Al3GaO4 [P1], -2.4% uniaxial strain along [001]; r²SCAN; energy relative to the unstrained cell: 3.773 meV/atom; uniaxial stress, positive in tension: -3.368 GPa
Pb4CdSTe4 [R-3m], +3% uniaxial strain along [1-100]; r²SCAN; energy relative to the unstrained cell: 3.488 meV/atom; uniaxial stress, positive in tension: 1.104 GPa